DFT results

Q: What does rev-vdW-DF2 with spin-orbit coupling give for parallel-stacked 5-layer WS2 with an AbA BcB AbA BcB AbA sequence (anion positions in capital letters, lowest atomic plane first) (remark: not checked against measurements)?
A: The E_CBM(0.53 Γ→K) − E_vac (top side) is -4.362 eV, the layer 1 contribution to the CBM (layers counted from the bottom) is 10 %, the layer 2 contribution to the CBM (layers counted from the bottom) is 20 %, the layer 3 contribution to the CBM (layers counted from the bottom) is 38 %, the layer 4 contribution to the CBM (layers counted from the bottom) is 20 % and the layer 5 contribution to the CBM (layers counted from the bottom) is 10 %.

Q: What does rev-vdW-DF2 with spin-orbit coupling give for a 5-layer stack of BN in Ab Bc Ca Ac Ca stacking (anion positions in capital letters, lowest atomic plane first) (remark: not checked against measurements)?
A: The CBM at M vs. vacuum (top surface) is -1.809 eV, the layer 1 contribution to the CBM (layers counted from the bottom) is 2 %, the layer 2 contribution to the CBM (layers counted from the bottom) is 12 %, the layer 3 contribution to the CBM (layers counted from the bottom) is 34 %, the layer 4 contribution to the CBM (layers counted from the bottom) is 40 % and the layer 5 contribution to the CBM (layers counted from the bottom) is 11 %.